Compound & Space group & System & Functional & Remark & Result \\
\hline
tetragonal RhPdIn$_{2}$ & No. 123 & neutral C interstitial (C$_\text{i}$), 32-atom supercell & r2SCAN+SOC & - & density of states within about 0.4 eV of the Fermi level 0.380 states/eV per atom \\
lithium niobate-type ZnGeO$_{3}$ & - & Ga on the Zn site (Ga$_\text{Zn}$), on 1 of 8 sublattice sites & vdW-DF2 & - & substitution energy -0.25 eV \\
tetragonal ReGaSi(110) surface & No. 129 & 11.2 Å slab & vdW-DF-C09 & - & work function 4.33 eV \\
trigonal FrK$_{2}$F$_{3}$ & No. 164 & Cl on the F site (Cl$_\text{F}$) (next to 6 K), 16.7% Cl doping & PBEsol+SOC & - & computed widest gap near the Fermi level 4.061 eV; computed gap between filled and empty levels 4.061 eV \\
LaRuSi2 & P21/m & (010) surface, 10.2 Å film & HSE06 & - & computed band gap 0.00 eV \\
tetragonal SrCoZnP & No. 129 & neutral P vacancy (V$_\text{P}$), 32-atom cell, chemical potentials of the pure elements & HSE06 & doubtful: it includes the strain energy of another functional's geometry & defect formation energy 3.15 eV \\
cubic Nb$_{6}$PtAl & No. 200 & - & PET-OMat-S (machine-learned potential) & - & bulk modulus 161 GPa \\
Pd10AgAu & P4/mmm & - & EAM (force field) & - & volume 15.1 Å³/atom \\
CdInGaO4 & Cm & neutral Cd vacancy, 28-atom cell, from the pure elements & BEEF-vdW & doubtful: it includes the strain energy of another functional's geometry & defect formation energy 4.19 eV \\
Sr2Ca2In2N & I41/amd & (110) surface, 7.3 Å film & r2SCAN+D3(BJ)-ATM & - & work function 2.44 eV \\
monoclinic La$_{3}$Ni$_{7}$Cu$_{2}$(100) surface & No. 12 & 12.3 Å slab & r2SCAN+rVV10 & - & work function 3.47 eV \\
hexagonal ThNiAl(10-10) surface & No. 189 & 6.0 Å slab & rVV10 & - & density of states within about 0.2 eV of the Fermi level 0.857 states/eV per atom \\